At the r²SCAN level, antimony substituted for silicon at the (113) twin boundary in C54-structured TiSi₂ (substituting on the most open Si site, one solute atom per 0.72 nm², with a the shortest axis and c the longest) (remark: not checked against measurements) shows a segregation energy from a substitutional site in bulk TiSi2 (negative if bound) of -0.84 eV.